DFT results

Calculations on antipolar o-Hf0.75Zr0.25O2 (Pbca) with 6.25% Ga cation substitution compensated by 1.56% vacancies on the O sublattice (stress-free, one quasi-random Hf23Zr7Ga2O63 cell) with r²SCAN (remark: not checked against measurements) yield an energy difference from the polar Pca2_1 phase, E − E(Pca2_1) of -1.9 meV per formula unit.

With r²SCAN, we obtain for HfO2 + 6.25 at.% Sr + 12.5 at.% Ta (cation basis), orthorhombic Pbca, antipolar (stress-free, one quasi-random Hf26Ta4Sr2O64 cell) (remark: not checked against measurements) an energy difference from the polar Pca2_1 phase, E − E(Pca2_1) of -11.6 meV per formula unit.

With PBEsol, we obtain for tetragonal (P42/nmc) Hf0.5Zr0.5O2 with Y on 6.25% of the cation sites and W on 3.12% of the cation sites (stress-free, one quasi-random Zr15Hf14Y2WO64 cell) (remark: the same calculation in r2SCAN+rVV10 missed its lab check) an energy difference from the polar Pca2_1 phase, E − E(Pca2_1) of 27.1 meV per formula unit.

Calculations on antipolar orthorhombic (Pbca) HfO2 with La on 6.25% of the cation sites, compensating vacancies on 1.56% of the O sites and uncompensated vacancies on 3.12% of the O sites (stress-free, one quasi-random Hf30La2O61 cell) with LDA (remark: not checked against measurements) yield an energy difference from the polar Pca2_1 phase, E − E(Pca2_1) of -15.0 meV per formula unit.